First-principles data

## am-Ga<sub>2</sub>O<sub>3</sub>, O atom (bonded to 2 Ga; 3.79 Å from the defect) at interstitial H (charge +1; as a hydroxyl; nearest metals Ga at 2.4 Å, Ga at 2.7 Å, Ga at 3.1 Å, Ga at 3.3 Å and Ga at 3.3 Å)
DFT-r2SCAN results
remark: such values missed their lab check; a learned potential made the glass
¹⁷O quadrupole coupling constant (C_Q): -6.13 MHz
η (EFG): 0.29

## amorphous In-Zn oxide (In:Zn = 2:1), O atom (bonded to 3 In; 2.97 Å from the defect) at an O vacancy holding one H (charge -1; as H on metal; the missing O was bonded to 2 In and 2 Zn; nearest metals Zn at 2.1 Å, Zn at 2.2 Å, In at 2.5 Å, In at 2.5 Å and In at 3.2 Å)
HSE06 on r²SCAN geometries results
remark: such values missed their lab check; a learned potential made the glass; the structure isn't a minimum in HSE06; it may ionize in a larger cell; metals trap two of the electrons, and in HSE06 such forms are almost never as stable as charge +1; includes a lasting rearrangement of the glass
¹⁷O quadrupole coupling constant (C_Q): 5.46 MHz

## amorphous 3:1:1 indium-gallium-zinc oxide, O atom (bonded to 3 In and 1 Ga; 2.94 Å from the defect) at interstitial H (charge -1; as H on metal; nearest metals Zn at 1.6 Å, In at 1.9 Å, In at 3.0 Å, In at 3.4 Å and In at 3.5 Å)
LAK on r²SCAN geometries results
remark: such values missed their lab check; a learned potential made the glass; usually not the lowest form at this charge
¹⁷O quadrupole coupling constant (C_Q): -1.48 MHz

## amorphous 10:1:1 indium-gallium-zinc oxide, O atom (bonded to 3 In and 1 Ga; 3.11 Å from the defect) at interstitial H (charge -1; as a hydroxyl; nearest metals In at 2.5 Å, In at 2.6 Å, In at 2.7 Å, In at 2.7 Å and In at 3.0 Å)
DFT-r2SCAN results
remark: such values missed their lab check; a learned potential made the glass; it may ionize in a larger cell; metals trap two of the electrons, and in HSE06 such forms are almost never as stable as charge +1; includes a lasting rearrangement of the glass
¹⁷O quadrupole coupling constant (C_Q): -2.34 MHz
η (EFG): 0.21

## amorphous 2:3:1 indium-gallium-zinc oxide, O atom (bonded to 3 Ga; 3.62 Å from the defect) at interstitial H (charge -1; as H on metal; nearest metals In at 1.9 Å, In at 2.0 Å, Ga at 3.0 Å, Ga at 3.2 Å and In at 3.4 Å)
HSE06 on r²SCAN geometries results
remark: such values missed their lab check; a learned potential made the glass; the structure isn't a minimum in HSE06; usually not the lowest form at this charge
¹⁷O quadrupole coupling constant (C_Q): 6.01 MHz

## amorphous 1:1:2 indium-gallium-zinc oxide, O atom (bonded to 4 Zn; 2.88 Å from the defect) at interstitial H (charge -1; as a hydroxyl; nearest metals Zn at 2.4 Å, Zn at 2.5 Å, Zn at 2.6 Å, Zn at 2.7 Å and In at 2.8 Å)
DFT-r2SCAN results
remark: such values missed their lab check; a learned potential made the glass; it may ionize in a larger cell; metals trap two of the electrons, and in HSE06 such forms are almost never as stable as charge +1
¹⁷O quadrupole coupling constant (C_Q): 1.28 MHz
η (EFG): 0.43

## amorphous oxide of In and Ga in the atomic ratio 1:2, O atom (bonded to 2 In and 2 Ga; to 1 In and 2 Ga without the defect; 3.33 Å from the defect) at an O vacancy holding two H (charge +2; as one H on metal and a hydroxyl; the missing O was bonded to 2 In and 1 Ga; nearest metals Ga at 1.9 Å, In at 2.3 Å, In at 2.4 Å, In at 3.4 Å and Ga at 3.5 Å)
DFT-r2SCAN results
remark: such values missed their lab check; a learned potential made the glass; includes a lasting rearrangement of the glass
¹⁷O quadrupole coupling constant (C_Q): 4.22 MHz
η (EFG): 0.30

## amorphous Ga-Zn oxide (Ga:Zn = 2:1), O atom (bonded to 3 Ga at 1.86 to 1.95 Å) (the higher in coupling of 2 such), defect-free, quenched sample 5
LAK on r²SCAN geometries results
remark: such values missed their lab check; a learned potential made the glass
¹⁷O quadrupole coupling constant (C_Q): 5.72 MHz